At the r2SCAN meta-GGA level, SnGa2Sc8 in #12 shows a distance between the nearest scandium and gallium atoms of 2.79 Å and a distance between the nearest scandium and tin atoms of 3.07 Å.

According to r2SCAN+rVV10, AgCu2TaSe4 in P-42m has a distance between the nearest copper and selenium atoms of 2.42 Å, a distance between the nearest tantalum and selenium atoms of 2.46 Å and a distance between the nearest silver and selenium atoms of 2.63 Å.